Calculated properties

Within DFT-PBEsol, Pd substituting for V in scheelite-type YVO4 (I41/a) (1 in 8) is found to have a theoretical gap between filled and empty levels of 0.046 eV.
monoclinic Cu5Pt3Ni6 (Cm) was studied in PET-OMat-S (machine-learned potential), where its shear modulus (Hill average) equals 67.70 GPa, its Young's modulus (Hill average) equals 181.0 GPa, its highest zone-centre vibration of the computed cell equals 272.1 cm⁻¹, its Poisson's ratio (Hill average) equals 0.337, its longitudinal speed of sound in a polycrystal equals 4.772 km/s and its transverse speed of sound in a polycrystal equals 2.365 km/s.
The (010) surface of Sr3Au2Ga4 (C2/m) (9.0 Å film) was studied in HSEsol (remark: doubtful: it includes the strain energy of another functional's geometry), where its surface energy equals 0.95 J/m2.
Within DFT (LDA), V_Ag⁰ (site 1 of 3) in tetragonal Pt3Ag5 (P4/mmm) (32-atom cell, Pt-rich growth conditions) (remark: doubtful: it includes the strain energy of another functional's geometry) is found to have a formation energy of 1.40 eV.
A (001)-oriented surface of orthorhombic BaZnCl4 (Pbcn) (d_slab = 10.2 Å) was studied in DFT-r2SCAN, where its theoretical band gap equals 5.52 eV.
Within DD-RSH-CAM, orthorhombic GaAl6P4As3 (Imm2) is found to have a theoretical widest gap near the Fermi level of 1.914 eV and a theoretical gap between filled and empty levels of 1.914 eV.
Within DFT-r2SCAN, As_Si in trigonal tantalum disilicide (TaSi2) (P3_112) (sublattice concentration 1/18) is found to have a lattice constant a of 4.792 Å, a lattice constant c of 6.569 Å, a mean distance from the doped site to its 14 nearest neighbours of 2.877 Å and a change in volume per atom of 0.624 %.
V_F⁰ (site 3 of 5) in triclinic BaAgF5 (P-1) (28-atom simulation cell) was studied in DFT-PBEsol, where its net spin moment of the cell equals 1 μB.
A (010)-oriented surface of orthorhombic Rb2CuTaSe4 (Fddd) (d_slab = 17.3 Å) was studied in DFT-HSE06, where its ionization energy equals 5.02 eV.
tetragonal LaPrLi2In10 (I4/mmm) was studied in MACE-MPA-0 (machine-learned potential), where its bulk modulus equals 37 GPa.
Within DFT-r2SCAN, a (100) surface slab of InSnBi (around 9 angstroms thick, outermost indium swapped out for gold) (remark: doubtful) is found to have a density of states within about 0.2 eV of the Fermi level of 0.490 states/eV per atom.
A (100)-oriented surface of tetragonal AgSn4Se5 (I4/m) (d_slab = 9.2 Å) was studied in DFT-HSE06 (remark: doubtful: it includes the strain energy of another functional's geometry), where its surface energy equals 0.18 J/m2.
A (100)-oriented surface of tetragonal Y2Pt2Bi (P4/mbm) (d_slab = 15.8 Å) was studied in BEEF-vdW, where its work function equals 3.56 eV.
Within DFT-HSE06, a (100)-oriented surface of monoclinic In2Al3P2As3 (C2) (d_slab = 4.5 Å) is found to have an electron affinity of 4.50 eV.
Within DFT-HSE06, Au_Pd in tetragonal Hf4PdGa (P4/mcc) (sublattice concentration 1/4) (remark: doubtful: it includes the strain energy of another functional's geometry) is found to have a substitution energy of 0.59 eV.
Within DFT-HSE06, a (10-10)-oriented surface of trigonal AuPd2InSn2 (P-3m1) (d_slab = 4.0 Å) (remark: doubtful) is found to have a work function of 4.40 eV.